DFT results

Formula; System; Theory; Remark; Result
amorphous In-Ga oxide (In:Ga = 1:1); "O atom (bonded to 2 In and 2 Ga; 2.81 Å from the defect) at an O vacancy holding one H (charge -1; as H on metal; the missing O was bonded to 2 In and 1 Ga; nearest metals Ga at 1.5 Å, In at 1.8 Å, In at 2.3 Å, Ga at 3.0 Å and Ga at 3.3 Å)"; r2SCAN; "such values missed their lab check; a learned potential made the glass; it may ionize in a larger cell; metals trap two of the electrons, and in HSE06 such forms are almost never as stable as charge +1"; "¹⁷O QCC (C_Q) 4.23 MHz; ηQ 0.28"
amorphous multicomponent oxide with In, Ga and Zn cations in a mole ratio of 1:4:1; "O atom (bonded to 1 In and 2 Ga; 3.31 Å from the defect) at an O vacancy (charge +2; the missing O was bonded to 1 Ga and 2 Zn; nearest metals Ga at 2.2 Å, Zn at 2.4 Å, Zn at 2.6 Å, Ga at 3.2 Å and Ga at 3.5 Å)"; r2SCAN; "such values missed their lab check; a learned potential made the glass; includes a lasting rearrangement of the glass"; "¹⁷O QCC (C_Q) 5.98 MHz; ηQ 0.26"
amorphous multicomponent oxide with In, Ga and Zn cations in a mole ratio of 10:1:1; "O atom (bonded to 4 In; 3.24 Å from the defect) at an O vacancy (charge 0; the missing O was bonded to 4 In; nearest metals In at 1.7 Å, In at 2.0 Å, In at 2.5 Å, In at 2.9 Å and Zn at 3.7 Å)"; HSE06 on r2SCAN geometries; "such values missed their lab check; a learned potential made the glass"; ¹⁷O QCC (C_Q) 2.54 MHz
amorphous In-Zn-O with In:Zn = 2:1; "O atom (bonded to 2 In and 2 Zn; 3.85 Å from the defect) at an O vacancy with one H 3.8 Å away (charge -1; as H on metal; the missing O was bonded to 3 In and 1 Zn; the metals nearest to the vacant site are Zn at 1.8 Å, In at 1.8 Å, In at 2.2 Å, Zn at 2.9 Å and In at 3.2 Å)"; LAK on r2SCAN geometries; "such values missed their lab check; a learned potential made the glass; it may ionize in a larger cell; metals trap two of the electrons, and in HSE06 such forms are almost never as stable as charge +1"; ¹⁷O QCC (C_Q) 2.07 MHz